First-principles data

GGA-PBEsol predicts that the Fe(Pd) defect (site 2 of 2) in D022 VPd3 (1/24 substitution) (remark: doubtful) has an electronic density of states near the Fermi level (within about 0.4 eV) of 0.893 states/eV per atom, a spin polarization ratio near the Fermi energy of 28.67 %, a total spin magnetic moment of the cell of 1.59 μ_B and a maximum local spin moment of 2.621 μ_B. GGA-PBEsol predicts that the S(Te) defect (site 1 of 2) in Sc5BiTe4 [#12] (1/12 substitution) has an electronic density of states near the Fermi level (within about 0.4 eV) of 0.578 states/eV per atom. HSEsol predicts that the H(i)⁰ defect in Ba2Rh [#164] (36 atoms per supercell) has an electronic density of states near the Fermi level (within about 0.4 eV) of 0.527 states/eV per atom. GAM predicts that the V(Zr)⁰ defect in ZrCo5 [#216] (24 atoms per supercell) has an electronic density of states near the Fermi level (within about 0.4 eV) of 1.442 states/eV per atom, a spin polarization ratio near the Fermi energy of -73.47 %, a total spin magnetic moment of the cell of 31.69 μ_B and a maximum local spin moment of 1.932 μ_B. r²SCAN+rVV10 predicts that the V(Hf)⁰ defect (next to 12 Co, 1 Hf and 3 Nb) in Hf3NbCo8 [#160] (36 atoms per supercell) has an electronic density of states near the Fermi level (within about 0.4 eV) of 0.909 states/eV per atom, a spin polarization ratio near the Fermi energy of -23.68 %, a total spin magnetic moment of the cell of 25.74 μ_B and a maximum local spin moment of 1.518 μ_B. HSE predicts that Pd3Ge [#140] has an electronic density of states near the Fermi level (within about 0.4 eV) of 0.186 states/eV per atom. HSE predicts that the V(Ir)⁰ defect (site 4 of 4) in Nb2Ir9Rh [#123] (48 atoms per supercell) has an electronic density of states near the Fermi level (within about 0.4 eV) of 0.581 states/eV per atom. r²SCAN predicts that the H(i)⁰ defect in Sr3Fe2O4Cl2 [#139] (33 atoms per supercell) has an electronic density of states near the Fermi level (within about 0.4 eV) of 0.159 states/eV per atom, a spin polarization ratio near the Fermi energy of -45.04 %, a total spin magnetic moment of the cell of 21.01 μ_B and a maximum local spin moment of 3.211 μ_B. LDA gives Sc4Ni6SiGe [P-3m1] an electronic density of states near the Fermi level (within about 0.4 eV) of 0.635 states/eV per atom. HSE gives the Sc(Zn)⁰ defect in ScPtZn [#157] (27 atoms per supercell) an electronic density of states near the Fermi level (within about 0.4 eV) of 0.529 states/eV per atom. r²SCAN gives a neutral Ta vacancy (next to 2 Al and 12 Ta) in Ta8Al [I4/mmm] (27-atom cell) an electronic density of states near the Fermi level (within about 0.4 eV) of 0.980 states/eV per atom. HSE gives the Y(i)⁰ defect in Y2CuSe [#11] (32 atoms per supercell) an electronic density of states near the Fermi level (within about 0.4 eV) of 0.470 states/eV per atom. HSE03 predicts that Sc6Rh5Ge [#71] has an electronic density of states near the Fermi level (within about 0.4 eV) of 0.373 states/eV per atom. rev-vdW-DF2 gives the Ag(Pt) defect in CaPtP [#187] (doped with 25% silver) an electronic density of states near the Fermi level (within about 0.4 eV) of 0.357 states/eV per atom. optPBE-vdW predicts that Ti3Fe8Al [#156] (remark: doubtful) has an electronic density of states near the Fermi level (within about 0.4 eV) of 1.018 states/eV per atom, a spin polarization ratio near the Fermi energy of -2.94 % and a maximum local spin moment of 1.745 μ_B. GGA-PBEsol predicts that the Al(Mg) defect (12-fold site) in Mg8LaZn4 [#12] (1/16 substitution) has an electronic density of states near the Fermi level (within about 0.4 eV) of 0.363 states/eV per atom. r²SCAN predicts that CaY2InN [#123] has an electronic density of states near the Fermi level (within about 0.4 eV) of 0.218 states/eV per atom. rev-vdW-DF2 gives the Au(Ni) defect in PdNiGe [#129] (1/8 substitution) an electronic density of states near the Fermi level (within about 0.4 eV) of 0.330 states/eV per atom. EV93 gives Pd8GaTe2 [P-1] an electronic density of states near the Fermi level (within about 0.4 eV) of 0.423 states/eV per atom. HSE predicts that a neutral Sc-on-Ni antisite (site 2 of 4) in Sc3Ni8Sn [Cm] (36-atom cell) has an electronic density of states near the Fermi level (within about 0.4 eV) of 0.524 states/eV per atom. MVS gives Sc6MnZnN2 [#155] an electronic density of states near the Fermi level (within about 0.4 eV) of 0.484 states/eV per atom, a spin polarization ratio near the Fermi energy of -40.26 % and a maximum local spin moment of 4.118 μ_B. LDA gives Pd substituting for Ag in Ag2NiGaF8 [Cmmm] (1 in 4) an electronic density of states near the Fermi level (within about 0.4 eV) of 0.537 states/eV per atom, a spin polarization ratio near the Fermi energy of -19.74 %, a total spin magnetic moment of the cell of 1.965 μ_B and a maximum local spin moment of 1.577 μ_B. v2-sregTM gives the Ti(V) defect (site 3 of 3) in Hf2Ta2V3C7 [#160] (doped with 11.1% titanium) an electronic density of states near the Fermi level (within about 0.4 eV) of 0.366 states/eV per atom. r²SCAN gives Lu5Sn3 [P63/mcm] an electronic density of states near the Fermi level (within about 0.4 eV) of 0.466 states/eV per atom. HSE predicts that the Ge(Si) defect in LaRh6Si3Sb [#187] (1/9 substitution) has an electronic density of states near the Fermi level (within about 0.4 eV) of 0.291 states/eV per atom. LDA gives the Ge(Si) defect in WRu3Si2 [#123] (doped with 25% germanium) an electronic density of states near the Fermi level (within about 0.4 eV) of 0.446 states/eV per atom. r²SCAN gives Y5Ni2Sn [#69] an electronic density of states near the Fermi level (within about 0.4 eV) of 0.982 states/eV per atom. rVV10 predicts that the V(Se)⁰ defect (site 4 of 4) in Pt4SSe4Te3 [#8] (24 atoms per supercell) (remark: doubtful: it relaxed to a cell whose proportions differ from the given one's by over 8%) has an electronic density of states near the Fermi level (within about 0.4 eV) of 0.371 states/eV per atom. GGA-PBEsol gives the Ag(Cu) defect (site 4 of 5) in RuCo4Cu9 [#187] (doped with 11.1% silver) an electronic density of states near the Fermi level (within about 0.4 eV) of 0.858 states/eV per atom, a spin polarization ratio near the Fermi energy of -47.46 %, a total spin magnetic moment of the cell of 6.325 μ_B and a maximum local spin moment of 1.660 μ_B. r²SCAN gives CoPt5Ni6 [Immm] an electronic density of states near the Fermi level (within about 0.4 eV) of 1.047 states/eV per atom, a spin polarization ratio near the Fermi energy of -61.92 % and a maximum local spin moment of 2.136 μ_B. LAK predicts that the Mg(Sb)⁰ defect in Mg2Pd3Sb [#164] (36 atoms per supercell) has an electronic density of states near the Fermi level (within about 0.4 eV) of 0.330 states/eV per atom. r²SCAN predicts that the Tl(Al) defect in Ti3AlC [#166] (1/7 substitution) has an electronic density of states near the Fermi level (within about 0.4 eV) of 0.655 states/eV per atom.